[DFT-r2SCAN] amorphous In-Ga-Zn-O (In:Ga:Zn = 1:3:2), O atom (bonded to 2 In and 1 Ga; 3.90 Å from the defect) at interstitial H (charge +1; as a hydroxyl; nearest metals Zn at 2.4 Å, Zn at 2.5 Å, In at 2.6 Å, Zn at 2.7 Å and Zn at 3.0 Å) (remark: such values missed their lab check; a learned potential made the glass): ¹⁷O QCC (C_Q) = 4.79 MHz, electric field gradient asymmetry parameter = 0.48
[r2SCAN molecular dynamics] bare W(110), one impact of a neutral 15 eV Ar atom, incident along the normal, on a line that passes 0.87 Å from W at the top and 0.84 Å from W 2.1 Å below the top, slab at 0 K (remark: one trajectory, not a mean): max. Ar depth relative to the highest host atom (positive below, negative above) = -1.33 Å, minimum projectile–W distance along the trajectory = 1.72 Å, maximum E_recoil over all W atoms of the slab = 4.14 eV
[LAK + Boltzmann transport with a constant mean free path] LiYGa4 (space group P-6m2), r2SCAN structure (remark: the same calculation in r2SCAN missed its lab check; the mean Hall coefficient's sign depends on the scattering that is assumed): low-field Hall coefficient R0 for H ∥ a at T = 295 K = -47.8 ×10⁻¹⁰ m³/C, ordinary weak-field Hall coefficient at 295 K with the field along the c axis (negative for electron-like carriers) = 11.4 ×10⁻¹⁰ m³/C, ordinary RH at 295 K (low-field limit, directional average, negative if electron-like) = -28.1 ×10⁻¹⁰ m³/C
[DD-PBE0 on HSE06 geometries] α-quartz silicon(IV) oxide, pair made of gallium on the silicon site and a hydrogen interstitial defect, charge +1, spin 1/2, about C1 symmetry, nucleus: Ga with 4 O at 1.74 to 1.92 Å, part of the defect, 1.91 Å from the atom with the most spin (remark: HSE06, which gave the structure, may spread the hole too far; the isotropic part lacks core polarization): isotropic hf interaction constant a of ⁶⁹Ga = -77.4 MHz, Ga-69 dipolar hyperfine constant A_dip (A∥ = A_iso + 2A_dip) = 1.03 MHz
[transition-state theory on optB88-vdW//r2SCAN+rVV10] clean Co(0001) surface, (cyclopentadienyl)trimethoxohafnium adsorbed, 0.84 nm² cell (remark: not checked against measurements; crowded by its periodic images): activation energy of non-dissociative desorption at 250 °C (Arrhenius) = 1.65 eV, lg(k_des/s⁻¹), molecular desorption, T = 150 °C = 1.5, lg(k_des/s⁻¹), molecular desorption, T = 250 °C = 5.3, lg(k_des/s⁻¹), molecular desorption, T = 350 °C = 7.8, lg(k_des/s⁻¹), molecular desorption, T = 450 °C = 9.6
[DFT-r2SCAN] AlSb (space group F-43m), intrinsic stacking fault on (111), under 3% tensile strain along the plane's normal, counting the work against that constant stress (remark: not checked against measurements): planar fault energy = 20.5 mJ/m²
[r2SCAN+rVV10] monoclinic (P21/c) Hf0.5Zr0.5O2 with N on 1.56% of the anion sites and F on 1.56% of the anion sites, stress-free, one quasi-random Hf16Zr16O62NF cell: one third of the trace of the static dielectric tensor at fixed strain = 18.3, minimum principal value of the static relative permittivity tensor at fixed strain = 15.2, intermediate principal component of the static permittivity tensor (clamped) = 19.2, highest principal component of the static clamped-strain permittivity = 20.6
[DFT-HSE06] diamond cubic elemental silicon, scandium interstitial defect, charge 0, spin 3/2, about Td symmetry, nucleus: Si with 4 Si at 2.34 to 2.35 Å, 4.54 Å from the atom with the most spin, mean of 12 alike (remark: the ground state is unsure; sensitive to the k-mesh; the isotropic part lacks core polarization): isotropic part of the ²⁹Si hyperfine tensor = -8.04 MHz, ²⁹Si dipolar hyperfine coupling T (A∥ = a_iso + 2T) = -0.05 MHz
[HSE06 on HSE06+D3(BJ) geometries] amorphous HfO2 on single-layer WSe2, W atom (bonded to 5 Se at 2.47 to 2.55 Å; 2.6 Å from the defect's centre; 3.0 Å into the monolayer WSe2 from the interface) at a Se vacancy (charge -2; 1.6 Å into the monolayer WSe2 from the interface) in a stack (remark: one small model of the interface): IAO-derived net atomic charge q(W) in the ground state = 0.17 e
[transition-state theory on HSE06-D3(BJ)//r2SCAN+rVV10] otherwise H-covered Si(110), reaction GeH4(g) → GeH3* + H* (dissociative adsorption) at two bonded surface atoms (bare Ge and bare Ge), 1.25 nm² cell (remark: r2SCAN+rVV10 missed its lab check on barriers): log₁₀ of the first-order rate constant for reaction from the adsorbed state, in s⁻¹, at 800 °C = 8.5, log₁₀ of the first-order rate constant for reaction from the adsorbed state, in s⁻¹, at 1000 °C = 9.1
[transition-state theory on PBE0-D3(BJ)] gas-phase reaction Ti(NiPr2)4 → TiH(NiPr2)3 + iPrN=CMe2 (remark: not checked against measurements): decadic logarithm of k∞ in s⁻¹ at a temperature of 200 °C = -7.7, decadic logarithm of k∞ in s⁻¹ at a temperature of 300 °C = -3.9, decadic logarithm of k∞ in s⁻¹ at a temperature of 400 °C = -1.3
[HISS] interstitial H in amorphous InGaZnO4 of low density (5.53 g/cm³), 168-atom sample no. 2, Fermi level at the conduction band minimum, against ½H2 (remark: a learned potential made the glass; not checked against measurements; includes a lasting rearrangement of the glass): lowest formation energy over all sites for a hydroxyl next to two trapped electrons at charge -1 = -0.01 eV
[RPBE ΔSCF on r2SCAN+rVV10 geometries] clean Ir(111) surface, C atom (bonded to 3 H and N; one of 6 alike) of intact adsorbed ZrCp(NMe2)3, coverage 0.98 per nm² (remark: its lab check passed, but had no case like this; at best metastable, as a reacted form is lower): carbon 1s electron binding energy below the Fermi level after calibration against a single experimental peak = 285.23 eV
[rev-vdW-DF2] reaction Ru(tmm)(CO)3* → Ru(CH2C(CH)CH2)(CO)3* + H* on Ru/Si-terminated CsCl-type RuSi(110), tmm: trimethylenemethane (remark: the barrier may be too low, as DFT didn't follow the whole path): carbon-hydrogen distance in the activated complex (bond being broken) = 1.82 Å, imaginary frequency of the transition state (magnitude, rigid slab) = 557 cm⁻¹, q_Bader(ads) at the TS = -0.29 e, zero-point energy correction to the forward activation energy = -0.18 eV
[r2SCAN+rVV10//rev-vdW-DF2] loss of one Cl atom from adsorbed RuCl2(CO) to the Ru(0001) surface, leaving RuCl(CO)* and Cl* (remark: this method puts whole depositions too far uphill): reaction energy at infinite separation of the adsorbed species = -0.83 eV
[DFT-r2SCAN] (O2)_i in amorphous In–Ga–Zn–O (In:Ga:Zn = 1:3:6), mean over sites beside voids, Fermi level at the conduction band minimum, against O2 gas (remark: a learned potential made the glass; not checked against measurements, and a related check on crystals missed; without dispersion): defect formation energy, q = 0 = 0.40 eV, defect formation energy, q = -1 = -0.11 eV, defect formation energy, q = -2 = -0.60 eV
[r2SCAN + SOC] MgZn2-type Cu2Cd (remark: not checked against measurements): (ρ₀λ)_a, constant mean free path = 8.97 ×10⁻¹⁶ Ω m², c-axis ρ₀λ figure of merit in the constant-mean-free-path approximation = 10.9 ×10⁻¹⁶ Ω m², ρλ averaged over directions at constant λ = 9.53 ×10⁻¹⁶ Ω m²
[LAK on r2SCAN geometries] amorphous oxide of In and Ga in the atomic ratio 1:1, O atom (bonded to 1 In and 2 Ga; 2.51 Å from the defect) (the lower in coupling of 2 such) at interstitial H (charge -1; as H on metal; nearest metals Ga at 1.6 Å, In at 1.9 Å, Ga at 2.7 Å, In at 2.9 Å and Ga at 3.0 Å) (remark: such values missed their lab check; a learned potential made the glass; usually not the lowest form at this charge): ¹⁷O QCC (C_Q) = 4.48 MHz
[RPBE ΔSCF on r2SCAN+rVV10 geometries] bare Mo(110), C atom (bonded to H and 2 C, and to Mo of the surface; C-C 1.43 to 1.45 Å, C-surface Mo 2.53 Å) of intact adsorbed pyridine, coverage 0.89 per nm² (remark: its lab check passed, but had no case like this): carbon 1s electron binding energy below the Fermi level after calibration against a single experimental peak = 284.55 eV
[r2SCAN+rVV10] polar orthorhombic (Pca21) ZrO2 with Mn on 6.25% of the cation sites and compensating vacancies on 3.12% of the O sites, stress-free, one quasi-random Zr30Mn2O62 cell: average Z*_Born(Mn) = 2.45 e, average Z*_Born(Zr) = 5.33 e, average Z*_Born(O) = -2.66 e
[ωB97M-V//ωB97X-D3(BJ)] the gas-phase dissociative ionization e⁻ + SiH3(hfac) → SiH3⁺ + hfac + 2 e⁻, hfac: hexafluoroacetylacetonato (remark: not checked against measurements): thermochemical threshold at 0 K = 12.15 eV
[r2SCAN+rVV10 on r2SCAN geometries] fluorinated monoclinic HfO2(-111), with 18.3 F per nm², one impact of a neutral 25 eV H atom, incident along the normal, on a line that passes 1.14 Å from F 1.0 Å above the top and 1.30 Å from Hf 0.5 Å below the top, slab at 0 K, at the moment of the greatest force on the projectile (remark: not checked against measurements; one trajectory, not a mean): potential energy change ΔE_pot from the resting slab and far-off projectile = 14.50 eV
[transition-state theory on PBEsol with r2SCAN+rVV10's prefactor] a single Cu adatom on bare GaN(10-10) (remark: the same calculation in r2SCAN+rVV10 missed its lab check on barriers): jump rate per path in the next-easiest direction after the easiest at 25 °C = 2.2e-06 s⁻¹, jump rate per path in the next-easiest direction after the easiest at 100 °C = 0.013 s⁻¹, jump rate per path in the next-easiest direction after the easiest at 250 °C = 260 s⁻¹, jump rate per path in the next-easiest direction after the easiest at 400 °C = 64000 s⁻¹
[HSE06 (relaxed in HSE06)] O-site F dopant in amorphous InGaZnO (In/Ga/Zn = 3/1/2), at an O site originally bonded to Ga at 1.80 Å, In at 2.07 Å, In at 2.24 Å, Fermi level at the conduction band minimum, against ½F2 and ½O2 (remark: a learned potential made the glass; not checked against measurements; one site in one model; the ion has left its site, so it's more like an interstitial near a neutral vacancy): defect formation energy, q = -1 = 0.13 eV